Computed values

Within HSE06 hybrid DFT, the gold tin antimonide AuSn2Sb in R3m (remark: doubtful) is found to have an electronic density of states near the Fermi level (within about 0.4 eV) of 0.448 states/eV per atom.
Within r2SCAN meta-GGA, intermetallic Nb8NiPt3 in C2/m is found to have an electronic density of states near the Fermi level (within about 0.4 eV) of 0.763 states/eV per atom and an enthalpy of mixing ΔH_mix from the Fmmm end members Nb2Pt and Nb2Ni of -3.368 meV atom⁻¹.
Within DFT (PBEsol), a neutral He interstitial in EuCd11 in I41/amd (24-atom cell) (remark: doubtful) is found to have an electronic density of states near the Fermi level (within about 0.4 eV) of 0.574 states/eV per atom.
A neutral Nb-on-W antisite (next to 6 Ge and 4 Si) in Nb2W2Ge3Si5 in Pmm2 (24-atom cell) was studied in r2SCAN meta-GGA, where its electronic density of states near the Fermi level (within about 0.4 eV) equals 0.253 states/eV per atom.
Within SOGGA11, the neutral zinc vacancy (V_Zn) (site 1 of 4) in intermetallic ZrTi3Zn8 in P3m1 (simulation box of 36 atoms) is found to have an electronic density of states near the Fermi level (within about 0.4 eV) of 0.776 states/eV per atom, an electron spin polarization in an energy window around EF of -1.74 %, a M_tot per cell of 14.09 μB and a largest on-site spin moment of 0.985 μB.
intermetallic BaAu8Zn4 in C2/m was studied in r2SCAN meta-GGA, where its electronic density of states near the Fermi level (within about 0.4 eV) equals 0.281 states/eV per atom.
Within r2SCAN+rVV10, ZrMoSe3Te in P3m1 is found to have an electronic density of states near the Fermi level (within about 0.4 eV) of 0.372 states/eV per atom.
Within r2SCAN meta-GGA, titanium on the tantalum site (Ti_Ta) in intermetallic TaVRh6 in P4/mmm (site fraction 1/4) is found to have an electronic density of states near the Fermi level (within about 0.4 eV) of 0.612 states/eV per atom.
Within rMS-RPBEl, gold on the platinum site (Au_Pt) in strontium magnesium platinum silicide SrMg2PtSi in I4mm (site fraction 1/5) is found to have an electronic density of states near the Fermi level (within about 0.4 eV) of 0.397 states/eV per atom.
A neutral germanium-on-tantalum antisite defect (Ge_Ta) in tantalum aluminum germanide Ta6AlGe in Pm-3 (simulation box of 32 atoms) was studied in r2SCAN meta-GGA, where its electronic density of states near the Fermi level (within about 0.4 eV) equals 0.807 states/eV per atom.
A neutral aluminum-on-copper antisite defect (Al_Cu) in intermetallic CrCuAl in P4/nmm (simulation box of 24 atoms) was studied in r2SCAN+rVV10, where its electronic density of states near the Fermi level (within about 0.4 eV) equals 0.443 states/eV per atom.
Within HSE06 hybrid DFT, CsCl-type RhIn is found to have an electronic density of states near the Fermi level (within about 0.4 eV) of 0.385 states/eV per atom.
Within HSE06 hybrid DFT, Ni5Ag3 in Cmmm (remark: doubtful: the run may have ended in a false, metastable or unconverged electronic or spin state) is found to have an electronic density of states near the Fermi level (within about 0.4 eV) of 0.272 states/eV per atom, an electron spin polarization in an energy window around EF of -18.69 % and a largest on-site spin moment of 0.962 μB.
Ge substituting for Al (site 1 of 3) in InAl5 in P4/mmm (1 in 20) was studied in r2SCAN meta-GGA, where its electronic density of states near the Fermi level (within about 0.4 eV) equals 0.390 states/eV per atom.
Within DFT-LDA, a neutral lithium interstitial defect (Li_i) in NbSi4C5 in P3m1 (simulation box of 70 atoms) is found to have an electronic density of states near the Fermi level (within about 0.4 eV) of 0.212 states/eV per atom.
Within DFT (PBEsol), a neutral Sc vacancy in ScRuPb2O6 in P21/c (40-atom cell) (remark: not the ground state) is found to have an electronic density of states near the Fermi level (within about 0.4 eV) of 0.421 states/eV per atom, an electron spin polarization in an energy window around EF of 17.41 %, a M_tot per cell of 6.166 μB and a largest on-site spin moment of 0.909 μB.
Within HSE06 hybrid DFT, Ba3FeSb2O6 in P-3m1 (remark: not the ground state) is found to have an electronic density of states near the Fermi level (within about 0.4 eV) of 0.191 states/eV per atom, an electron spin polarization in an energy window around EF of 11.96 % and a largest on-site spin moment of 3.567 μB.
A neutral selenium-on-sulfur antisite defect (Se_S) (site 3 of 3) in Hf5S3Se5Te2 in P3m1 (simulation box of 45 atoms) was studied in HSE06+D3(BJ), where its electronic density of states near the Fermi level (within about 0.4 eV) equals 0.145 states/eV per atom.
the titanium vanadium molybdenum nitride TiVMo2N4 in P3m1 was studied in r2SCAN+rVV10, where its electronic density of states near the Fermi level (within about 0.4 eV) equals 0.500 states/eV per atom.
Within DFT-LDA, FeCo2PdN in P2/m is found to have an electronic density of states near the Fermi level (within about 0.4 eV) of 1.079 states/eV per atom, an electron spin polarization in an energy window around EF of -45.75 % and a largest on-site spin moment of 2.505 μB.
Pt substituting for Rh (next to 6 Rh and 6 Ru) in Ru7Rh2Ni in P3m1 (16.7% Pt) was studied in r2SCAN meta-GGA, where its electronic density of states near the Fermi level (within about 0.4 eV) equals 0.993 states/eV per atom.
Within r2SCAN meta-GGA, a neutral germanium-on-sulfur antisite defect (Ge_S) in Ni5GeS2 in I4/mmm (simulation box of 32 atoms) is found to have an electronic density of states near the Fermi level (within about 0.4 eV) of 0.540 states/eV per atom.
Germanium on the bismuth site (Ge_Bi) in intermetallic Sr4GaBi in C2/c (site fraction 1/4) was studied in MGGAC, where its electronic density of states near the Fermi level (within about 0.4 eV) equals 0.562 states/eV per atom.
Within r2SCAN meta-GGA, intermetallic TiCu2 in P6_3/mmc is found to have an electronic density of states near the Fermi level (within about 0.4 eV) of 0.751 states/eV per atom, an electron spin polarization in an energy window around EF of 17.82 % and a largest on-site spin moment of 1.273 μB.
Within rev-vdW-DF2, tantalum on the titanium site (Ta_Ti) in intermetallic TiMo2Al8 in Cm (site fraction 1/5) is found to have an electronic density of states near the Fermi level (within about 0.4 eV) of 0.418 states/eV per atom.
Al4NPAs2 in Pmm2 was studied in DFT-LDA, where its electronic density of states near the Fermi level (within about 0.4 eV) equals 0.046 states/eV per atom.
The neutral niobium vacancy (Vac_Nb) in intermetallic Nb2V3Al in R-3m (simulation box of 24 atoms) was studied in r2SCAN+rVV10, where its electronic density of states near the Fermi level (within about 0.4 eV) equals 1.021 states/eV per atom.
the hafnium telluride Hf3Te2 in I4/mmm was studied in r2SCAN+D3(BJ), where its electronic density of states near the Fermi level (within about 0.4 eV) equals 0.503 states/eV per atom.
Within vdW-DF2, intermetallic HfTa3Mn8 in P3m1 is found to have an electronic density of states near the Fermi level (within about 0.4 eV) of 1.400 states/eV per atom, an electron spin polarization in an energy window around EF of 15.89 % and a largest on-site spin moment of 1.010 μB.
TaSn3Te4S2Se2 in Pm was studied in r2SCAN+rVV10, where its electronic density of states near the Fermi level (within about 0.4 eV) equals 0.282 states/eV per atom and its enthalpy of mixing ΔH_mix from the Pm end members TaSn3S6Se2 and TaSn3Te6Se2 equals 10.46 meV atom⁻¹.
Within OFR2, the neutral hafnium vacancy (V_Hf) (14-fold site) in hafnium indium nitride Hf3InN in Cmcm (simulation box of 30 atoms) is found to have an electronic density of states near the Fermi level (within about 0.4 eV) of 0.518 states/eV per atom.
Within r2SCAN meta-GGA, Ca2RhPd3Ge4 in P-4m2 is found to have an electronic density of states near the Fermi level (within about 0.4 eV) of 0.429 states/eV per atom.